Simulation summary

With r²SCAN, we obtain for a (110)-oriented surface of tetragonal HfV2Ga4 in I4/mmm a surface energy of 1.93 J/m².
With r2SCAN+rVV10, we obtain for a (101)-oriented surface of cristobalite-like GeSe2 in I-42d a surface energy of 0.55 J/m².